Computed values

Randomly placed Ge atoms on Al sites in NiAl (Pm-3m) (11.8 per 100 lattice sites, or 24% of the Al sites) was studied in r²SCAN on PBEsol geometries, where its Fermi-level DOS per atom equals 0.34 states/(eV atom).